First-principles data

Task: estimate the rev-vdW-DF2 result for the band of the C-N stretch of N bonded to C and Mo (mixed with the rock of CH3 bonded to C; skeletal bend at C bonded to three C and N; the lower in wavenumber of 2 such; one mode per cell) at the reacting site after the step O-H* + Mo(NtBu)2(NMe2)2 → O-Mo(NtBu)2(NMe2)* + HNMe2 on α-cristobalite SiO2(101) slab bearing 4.9 single silanols (≡Si-OH) per square nanometer of surface (computational cell 1.6 nm² in area) (remark: the product may have lower forms).
Answer: d_avg of the bonds involved in the stretching mode 1.457 Å

Task: estimate the rev-vdW-DF2 result for the band of the Ge-P stretch of PH2 bonded to Ge (one mode per cell) at the reacting site after the step PH3(g) → PH2* + H* (at two bonded surface atoms (bare Ge and bare Ge)) on Ge(110) with adsorbed H covering the rest of the surface (computational cell 1.4 nm² in area) (remark: the product may have lower forms).
Answer: d_avg of the bonds involved in the stretching mode 2.365 Å